At the DFT (PBEsol) level, tetragonal PdNi$_2$Zn (#123) (constrained to the PdNi$_2$Al lattice) shows a mean nearest-neighbor separation of 2.556 Å and an avg. NN distance at the Zn site (12 neighbors) of 2.575 Å.
At the MACE-MPA-0 (machine-learned potential) level, rhombohedral Hf$_2$Nb$_2$WC$_5$ (#160) (+0.8% biaxial strain parallel to (0001)) shows an E(ε) − E(0) of 2.553 meV atom⁻¹ and an average of the two in-plane principal stresses (tension taken as positive) of 4.367 GPa.
According to hybrid DFT (HSE06), LaPd6As (P4/mmm) (remark: doubtful: it includes the strain energy of another functional's geometry) has an enthalpy of formation of -0.6 eV per atom.
According to DFT-LDA, orthorhombic gallium antimonate (GaSbO$_4$) (#30) has a calculated electronic band gap of 1.3 eV.